Computed values

Compound & Symmetry & Theory & Shear modulus [GPa] & Young's modulus [GPa] \\
\hline
Cs3Al3OSe4S & P21/c & r²SCAN & 7 & 20 \\
TaTcSi & P-62m & r²SCAN & 123 & 318 \\